According to r2SCAN meta-GGA, a neutral Mg vacancy (site 2 of 3) in Mg6CdZnS8 in P4/mmm (32-atom cell, from the pure elements) has a formation energy of 5.60 eV.
According to SCAN, a neutral C-on-S antisite in LiCNS in Pnma (32-atom cell, from the pure elements) (remark: doubtful: it includes the strain energy of another functional's geometry) has a formation energy of 4.36 eV.
At the DFT (PBEsol) level, a neutral Ti vacancy (V(Ti)) in rhombohedral TiTaNb2C3 in R3m (28-atom supercell, elemental reference states) shows a formation energy of 6.78 eV.
According to DFT (PBEsol), neutral antisite Ag on the Al sublattice (Ag(Al)) (next to 4 Ag and 8 Al) in monoclinic Ag3Al5 in P2/m (supercell of 32 atoms, under silver-rich conditions) has a formation energy of -0.14 eV.
According to PET-OMAD-S (machine-learned potential), a neutral Sr vacancy (V(Sr)) in tetragonal SrY3Zn4 in P4/mmm (32-atom supercell, elemental reference states) has a formation energy of 1.74 eV.
At the SOGGA level, a neutral vanadium vacancy (Vac(V)) (5-fold site) in triclinic TaNbV2O10 in P1 (28-atom supercell, elemental reference states) (remark: doubtful: it includes the strain energy of another functional's geometry) shows a formation energy of 11.63 eV.
At the r2SCAN+SOC level, neutral antisite Bi on the Sb sublattice (Bi(Sb)) in cubic Zr6BiSb in Pm-3 (32-atom supercell, elemental reference states) (remark: doubtful: it includes the strain energy of another functional's geometry) shows a formation energy of 0.92 eV.
According to r2SCAN meta-GGA, neutral antisite Sc on the Ir sublattice (Sc(Ir)) (site 1 of 3) in orthorhombic Sc6Ir5Pt in Cmmm (36-atom supercell, elemental reference states) has a formation energy of 2.79 eV.